According to PET-MAD-S 1.6 (machine-learned potential), Ga₃Al₅N₈ [P3m1, #156] (P3m1 chemical order, 12% hetero-pairs) has an E − E(P3m1 order, 38% unlike pairs) of 0.651 meV per atom.